Compound	Symmetry	System	Functional	Cell parameter a [Å]	Lattice constant b [Å]	c lattice constant [Å]	Average distance from the dopant site to its 4 nearest neighbors [Å]	Lattice volume change on a per-atom basis [%]
monoclinic Al7P2As2Sb3	Cm, No. 8	Se at the As position (Se_As) (site 1 of 2), 1/6 substitution	GGA-PBEsol	7.164	4.129	23.61	2.580	0.157